| compound | space group | functional | computed energy gap [eV] |
|---|---|---|---|
| TiCu4S4 | I-42m | HSE06 | 2.4 |
| GeI2F2 | C2/c | an optimally tuned hybrid with spin-orbit coupling | 4.9 |